| Formula | Space group | Functional | Result |
|---|---|---|---|
| Ni₂RhPt₆ | C2/m | DFT-r2SCAN | mean Bader charge on nickel atoms 0.52 e; mean Bader charge on rhodium atoms 0.09 e; mean Bader charge on platinum atoms -0.19 e |
| Sm₃BeCrS₇ | P6₃ | DFT-r2SCAN | mean Bader charge on samarium atoms 1.97 e; mean Bader charge on beryllium atoms 1.68 e; mean Bader charge on chromium atoms 1.36 e; mean Bader charge on sulfur atoms -1.28 e |
| NaYbMo2O8 | I-4 | DFT-r2SCAN | mean Bader charge on sodium atoms 0.90 e; mean Bader charge on ytterbium atoms 2.27 e; mean Bader charge on molybdenum atoms 2.77 e; mean Bader charge on oxygen atoms -1.09 e |
| Ra3As2S8 | P-3m1 | r2SCAN+rVV10 | mean Bader charge on radium atoms 1.58 e; mean Bader charge on arsenic atoms 1.22 e; mean Bader charge on sulfur atoms -0.90 e |
| Ag₂Sn | C2/m | DFT-r2SCAN | mean Bader charge on silver atoms -0.10 e; mean Bader charge on tin atoms 0.20 e |
| Na₃PtO₄ | P2/c | DFT-r2SCAN | mean Bader charge on sodium atoms 0.87 e; mean Bader charge on platinum atoms 1.71 e; mean Bader charge on oxygen atoms -1.08 e |
| C16H17N5O2 | Cc | r2SCAN+rVV10 | mean Bader charge on carbon atoms 0.35 e; mean Bader charge on hydrogen atoms 0.09 e; mean Bader charge on oxygen atoms -1.20 e; mean Bader charge on nitrogen atoms -0.94 e |
| CsAgPuSeS₂ | P2₁/m | r2SCAN+rVV10 | mean Bader charge on cesium atoms 0.81 e; mean Bader charge on silver atoms 0.25 e; mean Bader charge on plutonium atoms 1.91 e; mean Bader charge on selenium atoms -0.79 e; mean Bader charge on sulfur atoms -1.09 e |
| In2S3 | Pbam | r2SCAN+rVV10 | mean Bader charge on indium atoms 1.36 e; mean Bader charge on sulfur atoms -0.91 e |
| La2RuCuZn | P21/m | DFT-r2SCAN | mean Bader charge on lanthanum atoms 1.15 e; mean Bader charge on ruthenium atoms -1.25 e; mean Bader charge on copper atoms -0.49 e; mean Bader charge on zinc atoms -0.56 e |
| Ag₃ReCl₂F₆ | C2/m | DFT-r2SCAN | mean Bader charge on silver atoms 0.71 e; mean Bader charge on rhenium atoms 2.87 e; mean Bader charge on chlorine atoms -0.54 e; mean Bader charge on fluorine atoms -0.65 e |
| ThI₂Cl₂ | C2/m | r2SCAN+rVV10 | mean Bader charge on thorium atoms 2.44 e; mean Bader charge on iodine atoms -0.54 e; mean Bader charge on chlorine atoms -0.68 e |